Simulation summary

bixbyite In2O3 [Ia-3], Ga on In's site next to N on O's site, charge +2, spin 1/2, on the In site with 6 O at a mean 2.19 Å, about C1 symmetry, nucleus: In with 5 O at 2.16 to 2.18 Å and 1 N at 2.54 Å, 2.54 Å from the atom with the most spin by HSE06 (remark: the isotropic part lacks core polarization) -> isotropic ¹¹⁵In hyperfine coupling a -59.8 MHz, axial ¹¹⁵In hyperfine coupling b (A∥ = a + 2b) -1.51 MHz